Simulation summary

| Crystal | Case | Functional | Minimum N-Mo distance [Å] | Bader partial charge on the N solute [e] | Normal expansion relative to the clean grain boundary [Å] |
|---|---|---|---|---|---|
| N at the Σ9 (221)[1-10] symmetric tilt grain boundary in bcc Mo | interstitial, 3.36 solute atoms per nm² | r²SCAN | 1.99 | -1.45 | 0.17 |